| formula | functional | remark | result |
|---|---|---|---|
| melt-quenched amorphous 68.6SiO2·14.2Al2O3·13SrO·4.1B2O3 | r²SCAN+rVV10 | a learned potential made the glass | specific heat capacity in the harmonic approximation at 100 K 0.261 J/(g K); specific heat capacity in the harmonic approximation at 150 K 0.399 J/(g K); specific heat capacity in the harmonic approximation at 200 K 0.514 J/(g K); specific heat capacity in the harmonic approximation at 250 K 0.611 J/(g K); specific heat capacity in the harmonic approximation at 300 K 0.691 J/(g K); specific heat capacity in the harmonic approximation at 400 K 0.812 J/(g K) |
| amorphous Si68Zn32 oxide | r²SCAN+rVV10 | a learned potential made the glass | electronic dielectric constant ε_el 2.49; ε(0) 5.55 |
| melt-quenched amorphous 29.9In2O3·28.6GeO2·24.7SnO2·16.9ZnO | r²SCAN+rVV10 | a learned potential made the glass | electronic dielectric constant ε_el 4.17; ε(0) 14.9 |
| melt-quenched amorphous 44.4La2O3·37TiO2·14.8ZrO2·3.7Ta2O5 | r²SCAN+rVV10 | a learned potential made the glass | dens. 5.80 g/cc |
| melt-quenched amorphous 51.3HfO2·46.2SiO2·2.6Ta2O5 | r²SCAN+rVV10 | a learned potential made the glass; this method failed its lab check; its conductivities tend to be low | Allen–Feldman (AF) thermal conductivity at T = 300 K 0.609 W m⁻¹ K⁻¹; thermal diffusivity at 300 K 0.290 mm²/s |
| melt-quenched amorphous 78HfO2·22WO3 | r²SCAN+rVV10 | a learned potential made the glass | minimum thermal conductivity at 300 K (Cahill-Pohl model) 0.79 W m⁻¹ K⁻¹; Cahill–Pohl κ_min in the high-temperature limit 0.85 W m⁻¹ K⁻¹; P-wave velocity V_P 4.19 km s⁻¹; S-wave velocity 2.22 km s⁻¹ |
| melt-quenched amorphous Si0.75Zr0.25O0.58N0.947 | r²SCAN+rVV10 | a learned potential made the glass | electronic dielectric constant ε_el 4.20; ε(0) 10.8 |
| amorphous Bi21Si10Te69 oxide | r²SCAN+rVV10 | a learned potential made the glass | electronic dielectric constant ε_el 4.44; ε(0) 22.0 |